Within r2SCAN+rVV10, the HfZr₂S₃(0 0 1) surface (space group P4/nmm, no. 129) is found to have a surface energy of 0.59 J/m2.
Within r2SCAN meta-GGA, Ba₅(AsO₄)₃F (space group P6₃/m, no. 176) is found to have a bulk modulus of 65 GPa.
GeSi₃ (space group P-3m1, no. 164) was studied in r2SCAN meta-GGA, where its formation energy equals 0.02 eV/atom.
Within r2SCAN meta-GGA, NaSr₁₅Ir₈Ta₈O₄₈ (space group P1, no. 1) (species: O2) is found to have an energy to give off O2 of 2.85 eV per molecule and a mass that the first step gives off as O2 of 1.9 %.
Within r2SCAN meta-GGA, LaTeCl (space group Pnma, no. 62) is found to have an electronic permittivity by r2SCAN of 7.40.
Within HSE06 with spin-orbit coupling where it matters, over all directions, Nd₂ThO₄Te (space group P4/mmm, no. 123) (remark: without spin-orbit coupling) is found to have an electron effective mass of 3.42 m_e.
Within DFT-LDA, the Y₄Hf₅N₁₀(2 1 1) surface (space group P2/m, no. 10) is found to have a work function of 2.61 eV.
Within r2SCAN meta-GGA, Bi7Cu11Sb5S23 (space group Pm) is found to have a volume of 22.3 Å³/atom.